Simulation summary

Formula; Symmetry; Theory; Remark; Result
PdNiSi2; Pmn21; PET-OMat-S (machine-learned potential); without LO-TO splitting; top zone-centre optical mode 415 cm⁻¹
Nb8Co3Zn; C222; DFT (PBE); -; largest atomic spin magnetic moment 0.000 Bohr magnetons